First-principles data

crystal & symmetry & system & method & remark & surface energy [J/m2] \\
\hline
Ti2W & I4/mmm & (110) surface, 6.8 Å film & DFT-HSE06 & doubtful: it includes the strain energy of another functional's geometry & 2.40 \\
SrCd2 & Imma & (110) surface, 6.4 Å film & WC & - & 0.97 \\
Ir1 S1 Sb1 & Pca21, no. 29 & (100) surface, d_slab = 6.0 Å & PET-OMAD-S (machine-learned potential) & - & 1.16 \\
Bi1 In1 Rh1 & F-43m, no. 216 & (110) surface, d_slab = 6.8 Å & DFT-PBEsol & - & 0.84 \\